Simulation summary

With MACE-MPA-0 (machine-learned potential), we obtain for KNaMnH6 in #216 a formation energy of -0.11 eV per atom.